{"formula": "tetragonal MgHfPt₄Zn₂", "sg": "#123", "xc": "r²SCAN+SOC", "average volume per atom [Å^3/atom]": 15.5}
{"formula": "tetragonal Co₄Pt₅", "sg": "#139", "xc": "r2SCAN", "average volume per atom [Å^3/atom]": 13.6}
{"formula": "InAlMo2O8", "sg": "P-3m1", "xc": "vdW-DF2", "bulk modulus B [GPa]": 47}
{"formula": "rhombohedral ZrTi₃Te₈", "sg": "#166", "case": "ε_[11̄00] = -0.5%, uniaxial", "xc": "HSE06+D3(BJ)", "calculated E_gap [eV]": 0.00}